| Formula | Case | Method | Remark | Result |
|---|---|---|---|---|
| a-InGaZnO4 cooled at a rate of 3 × 10¹² K/s | Zn atom (bonded to 4 O and 1 H; to 4 O without the defect; 1.84 Å from the defect) at interstitial H (charge -1; as H on metal; nearest metals Ga at 1.6 Å, Zn at 1.8 Å, Zn at 2.5 Å, Ga at 2.6 Å and Zn at 2.7 Å) | LAK on r²SCAN geometries | such values missed their lab check; a learned potential made the glass; usually not the lowest form at this charge | quadrupole coupling C_Q of ⁶⁷Zn 15.6 MHz |
| amorphous In-Ga-Zn-O (In:Ga:Zn = 2:1:2) | Zn atom (bonded to 3 O at 1.86 to 1.89 Å), melt-quench model no. 1, without defects | r²SCAN with semicore states | such values missed their lab check; a learned potential made the glass | quadrupole coupling C_Q of ⁶⁷Zn 57.9 MHz |
| amorphous In-Ga-Zn-O (In:Ga:Zn = 1:1:4) | Zn atom (with a share of the trapped electrons; neighbours O at 1.99, 1.99 and 2.17 Å; nearest metal Ga at 2.51 Å; 1.54 Å from the defect) at an O vacancy (charge 0; the missing O was bonded to 1 Ga and 2 Zn; nearest metals Zn at 1.5 Å, Ga at 1.6 Å, Zn at 1.8 Å, Zn at 3.4 Å and In at 3.6 Å) | LAK on r²SCAN geometries | such values missed their lab check; a learned potential made the glass; the sign means little, as η is near 1 | quadrupole coupling C_Q of ⁶⁷Zn 18.0 MHz; field-gradient asymmetry η 0.95 |
| amorphous In-Ga-Zn-O (In:Ga:Zn = 5:1:6) | Zn atom (bonded to 4 O; 3.56 Å from the defect) at interstitial H (charge -1; as a hydroxyl; nearest metals Zn at 2.4 Å, Zn at 2.5 Å, In at 2.7 Å, Zn at 2.9 Å and Zn at 3.3 Å) | DFT (r2SCAN) | such values missed their lab check; a learned potential made the glass; it may ionize in a larger cell; metals trap two of the electrons, and in HSE06 such forms are almost never as stable as charge +1 | quadrupole coupling C_Q of ⁶⁷Zn 23.1 MHz; field-gradient asymmetry η 0.85 |